Computed values

DFT (r2SCAN) gives a Zn atom (bonded to 5 O; to 4 O without the defect; 2.53 Å from the defect) at interstitial H (charge +1; as a hydroxyl; nearest metals Zn at 2.4 Å, Zn at 2.5 Å, In at 2.6 Å, In at 2.8 Å and Ga at 3.3 Å) in a-InGaZnO₄ (cooling rate 3 K/ps) (remark: not checked against measurements; a learned potential made the glass; without the cell's charged background, about 0.2 eV higher per unit of positive charge; with the core hole its sign may differ) a Zn 1s BE shift (initial state only) vs. mean Zn BE of the defect-free film of 0.28 eV and an initial-state zinc 1s core-electron binding energy minus that of the same atom without the defect of -0.02 eV.
DFT (r2SCAN) predicts that a Zn atom (bonded to 4 O; 2.98 Å from the defect) at an O vacancy (charge +2; the missing O was bonded to 2 In and 2 Zn; nearest metals In at 2.4 Å, Zn at 2.5 Å, Zn at 2.5 Å, In at 2.7 Å and Zn at 3.0 Å) in a-In–Ga–Zn–O with cation ratio In:Ga:Zn = 5:1:3 (remark: not checked against measurements; a learned potential made the glass; without the cell's charged background, about 0.2 eV higher per unit of positive charge; with the core hole its sign may differ) has a Zn 1s BE shift (initial state only) vs. mean Zn BE of the defect-free film of 0.15 eV and an initial-state zinc 1s core-electron binding energy minus that of the same atom without the defect of 0.37 eV.
DFT (r2SCAN) predicts that a Zn atom (bonded to 4 O; 3.49 Å from the defect) at an O vacancy (charge 0; the missing O was bonded to 1 Ga and 2 Zn; nearest metals Ga at 1.5 Å, Zn at 1.6 Å, Zn at 2.0 Å, Zn at 3.5 Å and Zn at 3.6 Å) in a-In–Ga–Zn–O with cation ratio In:Ga:Zn = 1:1:2 (remark: not checked against measurements; a learned potential made the glass; with the core hole its sign may differ) has a Zn 1s BE shift (initial state only) vs. mean Zn BE of the defect-free film of -0.02 eV and an initial-state zinc 1s core-electron binding energy minus that of the same atom without the defect of 0.09 eV.
DFT (r2SCAN) predicts that a Zn atom (bonded to 4 O; to 5 O without the defect; 2.26 Å from the defect) at interstitial H (charge +1; as a hydroxyl; nearest metals Zn at 2.3 Å, Zn at 2.5 Å, In at 2.5 Å, In at 2.7 Å and In at 2.9 Å) in amorphous In-Ga-Zn oxide (In:Ga:Zn = 5:1:6) (remark: not checked against measurements; a learned potential made the glass; without the cell's charged background, about 0.2 eV higher per unit of positive charge; with the core hole its sign may differ) has a Zn 1s BE shift (initial state only) vs. mean Zn BE of the defect-free film of 0.13 eV and an initial-state zinc 1s core-electron binding energy minus that of the same atom without the defect of 0.31 eV.
DFT (r2SCAN) gives a Zn atom (bonded to 4 O; 3.81 Å from the defect) at an O vacancy (charge 0; the missing O was bonded to 1 In, 2 Ga and 1 Zn; nearest metals Ga at 1.5 Å, In at 1.9 Å, Zn at 2.0 Å, Ga at 2.4 Å and In at 3.2 Å) in a-In–Ga–Zn–O with cation ratio In:Ga:Zn = 2:1:3 (remark: not checked against measurements; a learned potential made the glass; with the core hole its sign may differ) a Zn 1s BE shift (initial state only) vs. mean Zn BE of the defect-free film of -0.20 eV and an initial-state zinc 1s core-electron binding energy minus that of the same atom without the defect of -0.02 eV.
DFT (r2SCAN) gives a Zn atom (bonded to 5 O; to 4 O without the defect; 3.27 Å from the defect) at an O vacancy holding one H (charge -1; as H on metal; the missing O was bonded to 1 In, 1 Ga and 2 Zn; nearest metals Ga at 1.5 Å, In at 1.9 Å, Zn at 2.2 Å, In at 3.0 Å and In at 3.6 Å) in a-In–Ga–Zn–O with cation ratio In:Ga:Zn = 2:1:2 (remark: not checked against measurements; a learned potential made the glass; metals trap two of the electrons, and in HSE06 such forms are almost never as stable as charge +1; without the cell's charged background, about 0.2 eV higher per unit of positive charge; with the core hole its sign may differ) a Zn 1s BE shift (initial state only) vs. mean Zn BE of the defect-free film of 0.08 eV and an initial-state zinc 1s core-electron binding energy minus that of the same atom without the defect of -0.21 eV.
DFT (r2SCAN) predicts that a Zn atom (bonded to 4 O; 2.34 Å from the defect) at interstitial H (charge +1; as a hydroxyl; nearest metals Zn at 2.3 Å, Zn at 2.4 Å, Zn at 2.8 Å, In at 2.9 Å and Zn at 2.9 Å) in a-In–Ga–Zn–O with cation ratio In:Ga:Zn = 4:2:3 (remark: not checked against measurements; a learned potential made the glass; without the cell's charged background, about 0.2 eV higher per unit of positive charge; with the core hole its sign may differ) has a Zn 1s BE shift (initial state only) vs. mean Zn BE of the defect-free film of -0.16 eV and an initial-state zinc 1s core-electron binding energy minus that of the same atom without the defect of -0.12 eV.
DFT (r2SCAN) predicts that a Zn atom (bonded to 5 O; to 4 O without the defect; 3.39 Å from the defect) at interstitial H (charge -1; as a hydroxyl; nearest metals Zn at 2.5 Å, Ga at 2.6 Å, Zn at 2.6 Å, Zn at 2.6 Å and In at 2.7 Å) in a-In–Ga–Zn–O with cation ratio In:Ga:Zn = 3:1:2 (remark: not checked against measurements; a learned potential made the glass; it may ionize in a larger cell; metals trap two of the electrons, and in HSE06 such forms are almost never as stable as charge +1; includes a lasting rearrangement of the glass; without the cell's charged background, about 0.2 eV higher per unit of positive charge; with the core hole its sign may differ) has a Zn 1s BE shift (initial state only) vs. mean Zn BE of the defect-free film of 0.02 eV and an initial-state zinc 1s core-electron binding energy minus that of the same atom without the defect of -0.09 eV.
DFT (r2SCAN) predicts that a Zn atom (bonded to 3 O; to 4 O without the defect; 2.42 Å from the defect) at an O vacancy (charge 0; the missing O was bonded to 1 Ga and 2 Zn; nearest metals Ga at 1.6 Å, Zn at 1.7 Å, Zn at 2.4 Å, Zn at 2.8 Å and Zn at 2.8 Å) in amorphous GaZnO_x (Ga/Zn = 1/5) (remark: not checked against measurements; a learned potential made the glass; with the core hole its sign may differ) has a Zn 1s BE shift (initial state only) vs. mean Zn BE of the defect-free film of 0.69 eV and an initial-state zinc 1s core-electron binding energy minus that of the same atom without the defect of 1.08 eV.
DFT (r2SCAN) predicts that a Zn atom (with a share of the trapped electrons; neighbours O at 2.00, 2.03 and 2.24 Å; nearest metal Zn at 2.64 Å; 1.71 Å from the defect) at an O vacancy (charge 0; the missing O was bonded to 1 In and 3 Zn; nearest metals Zn at 1.5 Å, Zn at 1.7 Å, Zn at 1.7 Å, Zn at 2.7 Å and In at 3.0 Å) in amorphous InZnO_x (In/Zn = 1/1) (remark: not checked against measurements; a learned potential made the glass; it may ionize in a larger cell; includes a lasting rearrangement of the glass; with the core hole its sign may differ) has a Zn 1s BE shift (initial state only) vs. mean Zn BE of the defect-free film of 0.69 eV and an initial-state zinc 1s core-electron binding energy minus that of the same atom without the defect of 0.70 eV.
DFT (r2SCAN) gives a Zn atom (bonded to 4 O; to 6 O without the defect; 3.50 Å from the defect) at an O vacancy (charge +2; the missing O was bonded to 2 In, 1 Ga and 1 Zn; nearest metals In at 2.0 Å, Zn at 2.2 Å, Ga at 2.3 Å, In at 2.7 Å and Zn at 3.3 Å) in a-In–Ga–Zn–O with cation ratio In:Ga:Zn = 1:3:6 (remark: not checked against measurements; a learned potential made the glass; includes a lasting rearrangement of the glass; without the cell's charged background, about 0.2 eV higher per unit of positive charge; with the core hole its sign may differ) a Zn 1s BE shift (initial state only) vs. mean Zn BE of the defect-free film of 0.17 eV and an initial-state zinc 1s core-electron binding energy minus that of the same atom without the defect of 0.38 eV.
DFT (r2SCAN) predicts that a Zn atom (bonded to 3 O and 1 H; to 4 O without the defect; 1.80 Å from the defect) at interstitial H (charge -1; as H on metal; nearest metals Zn at 1.6 Å, Zn at 1.8 Å, Zn at 1.8 Å, Zn at 2.5 Å and Zn at 3.3 Å) in amorphous InZnO_x (In/Zn = 1/3) (remark: not checked against measurements; a learned potential made the glass; usually not the lowest form at this charge; without the cell's charged background, about 0.2 eV higher per unit of positive charge; with the core hole its sign may differ) has a Zn 1s BE shift (initial state only) vs. mean Zn BE of the defect-free film of 0.55 eV and an initial-state zinc 1s core-electron binding energy minus that of the same atom without the defect of 0.21 eV.